Computed values

Formula & Case & Theory & Remark & Decadic logarithm of the 200 °C rate coefficient in s⁻¹ & Decadic logarithm of the 300 °C rate coefficient in s⁻¹ & Decadic logarithm of the 400 °C rate coefficient in s⁻¹ \\
\hline
outward diffusion of N at the Si-terminated hexagonal MoSi$_2$(10$\bar{1}$1) surface & most weakly bound atom of a 5.6 atoms/nm² N adlayer (4 per cell), the rest remaining adsorbed, from its most stable site at a depth of 2.15–4.3 Å to its most stable subsurface site within 2.15 Å of the surface & rev-vdW-DF2 + harmonic transition-state theory & not checked against measurements; the layer reconstructs the surface, and other reconstructions may be lower; a lower route may have been missed & 7.3 & 8.3 & 9.0 \\